Simulation summary

formula & symmetry & case & theory & remark & result \\
\hline
Ag2CaSnSe4 & I-42m & - & HISS & - & volume per atom 29.4 Å3/atom \\
Sc6GaN7 & Immm & - & PBEsol & - & frequency of the lowest Γ-point optical mode (negative values denote imaginary frequencies) 85.38 1/cm \\
AsLiSr & P4/nmm, tetragonal & - & PBEsol & without LO-TO splitting & maximum zone-center phonon frequency (no LO-TO splitting) 394 1/cm \\
Ag3CsK2Sb2 & R-3m, rhombohedral & - & PBEsol & - & formation energy per atom -0.34 eV per atom \\
B19 MoRh & Pmma, orthorhombic & - & r2SCAN & - & DOS within ~0.2 eV of EF 0.771 states/eV per atom; average band velocity magnitude at EF 5.245 10⁵ m/s \\
AlAs3Ga3Sb & Amm2, orthorhombic & - & LDA & doubtful: it includes the strain energy of another functional's geometry & formation energy per atom -0.28 eV per atom \\
GaRhSr & P4/nmm, tetragonal & biaxial ε∥ = +0.75%, (001) plane & PBEsol & - & DOS within ~0.2 eV of EF 0.294 states/eV per atom; strain energy 1.002 meV atom⁻¹; ⟨σ∥⟩ (tension positive) 0.940 GPa \\
HfMgNa2Te4 & P2/m, monoclinic & - & HISS & doubtful & electron effective mass 0.39 mₑ \\
CsIrSe2 & P63/mmc, hexagonal & - & HSE06 & - & calculated Eg 1.93 eV \\
Br6HfRb2 & Fm-3m, cubic & - & r2SCAN & doubtful & electron effective mass 1.43 mₑ \\
In2GaAlP3Sb & Cm & -2% biaxial strain in the (001) plane & HSE06 & - & calculated minimum direct band gap 0.851 eV; strain energy 6.798 meV atom⁻¹; ⟨σ∥⟩ (tension positive) -2.224 GPa \\
HfSe2Te2Ti & P2/m, monoclinic & - & LDA & - & formation energy per atom -1.00 eV per atom \\